| formula | space group | system | theory | remark | result |
|---|---|---|---|---|---|
| monoclinic Co₂Sc₅(110) surface | C2/c, No. 15 | 10.8 Å film | LDA | - | calculated band gap 0.0 eV |
| ZrPtPdIn | F-43m | (110) surface, 6.9 Å film | r2SCAN | - | E_surf 1.4 J/m² |
| Y3PtIn3Sn2 | P-62m | - | PBEsol | - | calculated band gap 0.0 eV |
| orthorhombic PdNb₂(100) surface | Fmmm, No. 69 | 9.0 Å film | vdW-DF2 | - | WF 3.9 eV |
| tetragonal Al₂GaIn₂As₅ | I4̄m2, No. 119 | Al-site Zn, 1 in 6 | r2SCAN | - | substitution energy E_sub 1.3 eV |
| orthorhombic CaLiAs(001) surface | Pnma, No. 62 | 7.8 Å film | MS0 | - | EA 1.7 eV |
| La2NbIr4Ge3 | P-4m2 | neutral La vacancy, 30-atom cell, from the pure elements | BLYP | doubtful: it includes the strain energy of another functional's geometry | formation energy E_f 3.2 eV |
| TiHf₂Te₆ | - | neutral Hf vacancy defect in a sheet, 27-atom cell | rev-vdW-DF2 | - | WF 5.2 eV |
| monoclinic CdPbBr₂I₂ | C2/m, No. 12 | 2D sheet, 3 layers | PBEsol+D3(BJ) | - | EA 3.7 eV |
| rhombohedral AlFeLa₂O₆ | R3̄, No. 148 | neutral H in an interstitial position, 40-atom cell | r2SCAN | not the ground state | calculated largest spacing between adjacent energy levels near the Fermi level 1.284 eV; calculated highest occupied to lowest unoccupied eigenvalue gap 0.000 eV |
| trigonal MoV₅ | P3̄m1, No. 164 | vanadium-site W (site 1 of 3), 1 in 30 | PBEsol | - | density of states within about 0.4 eV of the Fermi energy 1.338 states/eV per atom |
| tetragonal La₂NTe | P4/nmm, No. 129 | - | MACE-MPA-0 (machine-learned potential) | - | mean atomic volume 27 Å³ per atom |